First-principles data

DFT (r2SCAN) predicts that Ga$_{4}$Mg$_{4}$Sr$_{3}$ (Immm) has an ε″ (interband, 0.5 eV) of 44, an ε″ (interband, 0.75 eV) of 28, an ε″ (interband, 1 eV) of 19, an ε″ (interband, 1.25 eV) of 14, an ε″ (interband, 1.5 eV) of 16 and an ε″ (interband, 2 eV) of 28. DFT (r2SCAN) gives Y$_{5}$P$_{4}$Se (C2/m) an ε″ (interband, 0.5 eV) of 1.1, an ε″ (interband, 0.75 eV) of 0.34, an ε″ (interband, 1 eV) of 0.15, an ε″ (interband, 1.25 eV) of 0.14, an ε″ (interband, 1.5 eV) of 0.27 and an ε″ (interband, 2 eV) of 5.6. DFT (r2SCAN) gives Sc$_{3}$MgY$_{3}$S$_{8}$ (R$\bar{3}$m) an ε″ (interband, 3 eV) of 0.40 and an ε″ (interband, 5 eV) of 6.4. DFT (r2SCAN) predicts that Cu$_{3}$RhHf$_{2}$ (P4mm) has an ε″ (interband, 0.5 eV) of 44, an ε″ (interband, 0.75 eV) of 35, an ε″ (interband, 1 eV) of 21, an ε″ (interband, 1.25 eV) of 17, an ε″ (interband, 1.5 eV) of 16 and an ε″ (interband, 2 eV) of 17. DFT (r2SCAN) gives Zn$_{4}$Au$_{2}$Ag (P2$_{1}$/m) an ε″ (interband, 3 eV) of 8.0 and an ε″ (interband, 5 eV) of 3.9. DFT (r2SCAN) gives Zn$_{8}$La$_{2}$Ca (Immm) an ε″ (interband, 0.5 eV) of 105, an ε″ (interband, 0.75 eV) of 66, an ε″ (interband, 1 eV) of 44, an ε″ (interband, 1.25 eV) of 27, an ε″ (interband, 1.5 eV) of 24 and an ε″ (interband, 2 eV) of 17. DFT (r2SCAN) gives Sc$_{3}$Ca$_{2}$S$_{6}$ (C2/m) an ε″ (interband, 0.5 eV) of 0.29, an ε″ (interband, 0.75 eV) of 0.07, an ε″ (interband, 1 eV) of 0.02, an ε″ (interband, 1.25 eV) of 0.08, an ε″ (interband, 1.5 eV) of 0.14 and an ε″ (interband, 2 eV) of 0.23. DFT (r2SCAN) gives BaAgAlSn2 (I-4m2) an ε″ (interband, 3 eV) of 15 and an ε″ (interband, 5 eV) of 5.5.